First-principles data

With r2SCAN meta-GGA, we obtain for monoclinic YbTaH7 (P2_1/m) a H 1s PDOS per atom integrated over occupied states of 1.1 and a centroid of the occupied H 1s PDOS (E_F = 0) of -5.27 eV. With r2SCAN+rVV10, we obtain for triclinic SbI3Cl8 (P-1) a Sb 5s PDOS per atom integrated over occupied states of 1.3, an occupied Sb 5s band center relative to the valence band maximum of -11.10 eV, a Sb 5p PDOS per atom integrated over occupied states of 2.2, an I 5p PDOS per atom integrated over occupied states of 4.6, an occupied I 5p band center relative to the valence band maximum of -2.24 eV and a Cl 3p PDOS per atom integrated over occupied states of 5.3. Calculations on rhombohedral ScTiO3 (R-3) with r2SCAN+U yield a Sc 3d PDOS per atom integrated over occupied states of 1.2, an occupied Sc 3d band center relative to the valence band maximum of -5.33 eV, a Ti 3d PDOS per atom integrated over occupied states of 2.1, an occupied Ti 3d band center relative to the valence band maximum of -3.50 eV, an O 2p PDOS per atom integrated over occupied states of 5.0 and an occupied O 2p band center relative to the valence band maximum of -4.90 eV. With r2SCAN meta-GGA, we obtain for orthorhombic La6Co2In (Immm) an In 5s PDOS per atom integrated over occupied states of 1.2, a centroid of the occupied In 5s PDOS (E_F = 0) of -5.41 eV, an In 5p PDOS per atom integrated over occupied states of 2.1 and a centroid of the occupied In 5p PDOS (E_F = 0) of -1.38 eV.